DFT results

At the GW (G₀W₀@PBE) level, Y2GaN3 in I4/mmm, #139 shows a calculated band gap of 1.16 eV.

According to PBE+D3(BJ), BiSeCl in Pnma, #62 (cell parameters taken from BiSCl) has a calculated band gap of 1.20 eV.